First-principles data

When I adsorbed on clean NiAl(110), coverage 1.1 nm⁻² (in-plane supercell area: 0.92 nm2) is calculated with r2SCAN+rVV10 (remark: from a provisional projection), the arithmetic mean of the I-Ni ICOHP over added I atoms bonded to 2 Ni is -1.01 eV and the mean I-Ni bond order (ICOBI) for added I bonded to 2 Ni is 0.19.